Zr₈In₄Zn₃Ga (I4/mmm) by r2SCAN -> formation energy from the elements -0.40 eV atom⁻¹
CdAl₈ (I4/mmm) by PET-MAD-S 1.6 (machine-learned potential) -> formation energy from the elements 0.06 eV atom⁻¹
C₆H₁₂AgN₂O₈ (P-1) by r2SCAN+D3(BJ) -> formation energy from the elements -0.55 eV atom⁻¹
Ag₃POS₃ (Cm) by optB88-vdW -> formation energy from the elements -0.48 eV atom⁻¹
SnMo₂Se₈ (P-3m1) by rev-vdW-DF2 -> formation energy from the elements 0.04 eV atom⁻¹
Ir₂B₃ (P6₃/mmc) by MACE-MPA-0 (machine-learned potential) (remark: doubtful: it relaxed to a cell whose proportions differ from the given one's by over 8%) -> formation energy from the elements -0.18 eV atom⁻¹
AgSnBi2Te4 (P2/m) by PBEsol -> formation energy from the elements -0.14 eV atom⁻¹
TaWSn2S8 (P3m1) by r2SCAN (remark: doubtful: it includes the strain energy of another functional's geometry) -> formation energy from the elements -0.55 eV atom⁻¹
Hf₄ZrSSe₉ (Cm) by optB88-vdW (remark: doubtful: it includes the strain energy of another functional's geometry) -> formation energy from the elements -1.48 eV atom⁻¹
Na₄UO₅ (I4/m) by HSE06 -> formation energy from the elements -2.43 eV atom⁻¹; vs lab value: formation enthalpy = -2457 kJ/mol (298.15 K, solution calorimetry)
LaSeBr (Pnma) by r2SCAN -> formation energy from the elements -2.33 eV atom⁻¹
U₂Ir₂Ga (P4/mbm) by r2SCAN (remark: doubtful: it includes the strain energy of another functional's geometry) -> formation energy from the elements -0.62 eV atom⁻¹